Calculated properties

CrB on AlGaAs2(001) was studied in r2SCAN with HSE06 band edges (remark: this method failed its lab check), where its barrier height ΦBn equals 0.72 eV and its barrier height ΦBp equals 1.02 eV.
the InGaAs2(001)/RuO2 interface was studied in r2SCAN with HSE06 band edges (remark: this method failed a lab check: a barrier's change between two contacts on one III–V crystal; this method failed a lab check: a barrier's change between two nitrides or other such compounds on Si or Ge), where its barrier height ΦBn equals 0.20 eV and its barrier height ΦBp equals 0.32 eV.
Within r2SCAN+rVV10, a Nb3Pt(100) [Pm-3n]/Ba3GeO(010) [Pnma] stack (remark: this method failed a lab check: work of separation) is found to have a W_sep of 2.01 J m⁻².
the InAs0.125P0.875/Zn0.125Mg0.875S0.75Te0.25 heterojunction grown on CdS0.9375Te0.0625(110) was studied in HSE06+SOC (remark: this method failed a lab check: barrier for electrons), where its conduction band offset (second layer relative to the first layer) equals 0.807 eV.